HSE06 hybrid DFT predicts that the (010) surface of RuRhPtAl3 (Amm2) (6.2 Å film) has a DOS within ~0.2 eV of EF of 0.275 states/eV per atom.
HISS predicts that monoclinic In3Ag7 (C2/m) has a DOS within ~0.2 eV of EF of 0.222 states/eV per atom.
DFT (PBEsol) predicts that a neutral Nb vacancy defect in orthorhombic PtNbB (Cmcm) (pure-element reservoirs, 30-atom supercell) has an E_f of 4.2 eV.
DFT (PBEsol) gives cubic RuCaSr2O6 (Fm-3m) (remark: not the ground state) a C44 of 16.12 GPa, an ω_max(Γ) of the simulation cell of 801.3 1/cm, a maximum site-projected spin moment of 1.002 μB, a Hill-averaged Poisson ratio of 0.367, a longitudinal wave velocity of the polycrystalline aggregate of 5.862 km/s and a transverse sound velocity vt of the polycrystalline aggregate of 2.690 km/s.
r2SCAN meta-GGA gives a substitutional As impurity at the S site (site 1 of 3) in monoclinic Ga2S3 (Cc) (1 in every 24 substituted) a calculated widest gap in the density of states around EF of 1.540 eV and a calculated energy gap between occupied and unoccupied states of 0.491 eV. In the lab, undoped Ga2S3 (Cc) shows a band gap of 3.4 eV.
HISS gives monoclinic MnBa2B2O6 (C2/m) (remark: not the ground state) a total magnetic moment per atom of 0.5 μB/atom.
SevenNet-0 (machine-learned potential) gives orthorhombic Zn3Hg2S2Te3 (Imm2) an enthalpy of formation of -0.4 eV per atom.
BEEF-vdW gives a substitutional Zr impurity at the Y site in trigonal ZnCuRhY3Mg3 (P3) (1 in every 9 substituted) (remark: doubtful: it includes the strain energy of another functional's geometry) a substitution energy E_sub of 0.6 eV.
r²SCAN+D3(BJ)-ATM+SOC gives a substitutional As impurity at the Cu site in chalcopyrite AlCuSe2 (1 in every 10 substituted) (remark: doubtful: it includes the strain energy of another functional's geometry) a substitution energy E_sub of 2.7 eV.
vdW-DF-C09 predicts that a neutral Rh-on-W antisite (site 2 of 2) in WIr2Rh (Amm2) (32-atom cell, from the pure elements) (remark: doubtful: it includes the strain energy of another functional's geometry) has an E_f of 1.7 eV.
r²SCAN+rVV10+SOC gives a (100)-oriented surface of tetragonal SnAg3Ba (I4mm) (7.4-Å-thick slab) a DOS within ~0.2 eV of EF of 0.531 states/eV per atom.
DFT (PBEsol) predicts that FePtCu2 (I-4m2) has a DOS within ~0.4 eV of EF of 0.707 states/eV per atom, a spin polarisation near the Fermi level of -56.76 % and a maximum site-projected spin moment of 2.949 μB.
PET-OMat-S (machine-learned potential) gives neutral Pd on the Pt site (site 3 of 4) in monoclinic PdPtTi2Ge2 (Pm) (pure-element reservoirs, 48-atom supercell) an E_f of 0.8 eV.
PET-MAD-S 1.6 (machine-learned potential) predicts that the (100) surface of BaPdCuSb2 (P4/nmm) (4.7 Å film) has an E_surf of 0.6 J/m2.
HSE06 hybrid DFT predicts that a substitutional P impurity at the O site (site 7 of 9) in triclinic W2La2O9 (P-1) (1 in every 18 substituted) has a substitution energy E_sub of 6.4 eV.
DFT-LDA gives a (100)-oriented surface of tetragonal Al8Au (I4/mmm) (8.5-Å-thick slab) (remark: doubtful) a DOS within ~0.2 eV of EF of 0.401 states/eV per atom.
r2SCAN meta-GGA gives a (100) thin film of Mo4Zr (~7 Å thick ({210} of the parent cubic lattice)) a calculated band gap of 0.0 eV.
r2SCAN meta-GGA predicts that a (110)-oriented surface of tetragonal NiSe (P42/mnm) (9.1-Å-thick slab) has an E_surf of 1.2 J/m2.
optB88-vdW gives trigonal Pt3SnSe8 (P-3m1) a DOS within ~0.4 eV of EF of 0.192 states/eV per atom.
r2SCAN meta-GGA predicts that monoclinic In5S7 (C2/m) has a DOS within ~0.4 eV of EF of 0.144 states/eV per atom.
r²SCAN+SOC gives a (0001)-oriented surface of trigonal Al6Cu2Ru (P-3m1) (10.2-Å-thick slab) (remark: doubtful: it includes the strain energy of another functional's geometry) an E_surf of 1.4 J/m2.
r2SCAN meta-GGA predicts that a neutral Sc-on-Ni antisite in ScCo2NiC (P4/mmm) (30-atom cell) has a DOS within ~0.4 eV of EF of 0.526 states/eV per atom.
DFT (PBEsol) gives a neutral S vacancy defect in tetragonal CdPb2SSe2 (I4mm) (30-atom host supercell) a DOS within ~0.4 eV of EF of 0.067 states/eV per atom.
vdW-DF2 gives a substitutional Mn impurity at the Si site in FeSi-type CoSi (1 in every 16 substituted) (remark: doubtful: the moment doesn't fit the electron count, so bands are partly filled on this k-mesh) a total magnetization of the cell of 3.407 μB and a maximum site-projected spin moment of 2.980 μB.
DFT-LDA predicts that a substitutional Na impurity at the Ga site (site 1 of 3) in rhombohedral Ga7Te10 (R32) (1 in every 14 substituted) has a calculated widest gap in the density of states around EF of 0.371 eV and a calculated energy gap between occupied and unoccupied states of 0.371 eV.
HSE06 hybrid DFT gives rhombohedral MnLa2MgO6 (R-3) a total magnetic moment per atom of 0.3 μB/atom.
r2SCAN meta-GGA predicts that hexagonal Fe6YSi6 (P6/mmm) has a DOS within ~0.4 eV of EF of 0.469 states/eV per atom, a spin polarisation near the Fermi level of -15.40 % and a maximum site-projected spin moment of 2.221 μB.
HSE06 hybrid DFT gives hexagonal W2Ta (P63/mmc) an enthalpy of formation of 0.1 eV per atom.
HSE06 hybrid DFT gives a substitutional Ag impurity at the Cu site (site 2 of 3) in tetragonal Zn4Cu3Ti (P4/mmm) (1 in every 12 substituted) a DOS within ~0.4 eV of EF of 0.402 states/eV per atom.
DFT-LDA gives a (010)-oriented surface of monoclinic Sc5AsSe5 (C2/m) (8.1-Å-thick slab) an E_vac − EF of 3.7 eV.
HSE06 hybrid DFT gives a (100)-oriented surface of tetragonal CdK2SiTe4 (I-42m) (12.7-Å-thick slab) a CBM depth below vacuum of 3.6 eV.
r2SCAN meta-GGA gives the (010) surface of Cd4ZnTe5 (Cm) (6.8 Å film) an E_surf of 0.3 J/m2.